Computed values

At the DFT (LDA) level, Gd-doped tetragonal (P42/nmc) Hf0.5Zr0.5O2 with Gd on 6.25% of cation sites and compensating vacancies on 1.56% of O sites (clamped to the polar phase's (001) plane at -1% biaxial strain, in its own lowest orientation, one quasi-random Hf15Zr15Gd2O63 cell) (remark: not checked against measurements; the tetragonal cell is distorted, and is tetragonal only on average; 4f levels left out) shows a calculated band gap (counting any defect levels) of 4.10 eV.
According to HSE06 on r²SCAN+rVV10 geometries, magnesium-doped wurtzite ZnO (16.7% of cation sites) (stress-free, one quasi-random Zn40Mg8O48 cell) (remark: this method missed its lab check) has a calculated band gap (counting any defect levels) of 2.96 eV.
According to r²SCAN+rVV10, Gd,Ta co-doped antipolar orthorhombic Pbca Hf0.5Zr0.5O2 with 6.25% Gd and 6.25% Ta on the cation sites (stress-free, one quasi-random Hf14Zr14Gd2Ta2O64 cell) (remark: not checked against measurements; 4f levels left out) has a calculated band gap (counting any defect levels) of 4.19 eV.
At the HSE06 on r²SCAN+rVV10 geometries level, polar orthorhombic Hf0.5Zr0.5O2 with Ge substituting for 6.25% of the cations ((111) film at 0% biaxial strain, one quasi-random Hf15Zr15Ge2O64 cell) (remark: not checked against measurements) shows a calculated band gap (counting any defect levels) of 5.56 eV.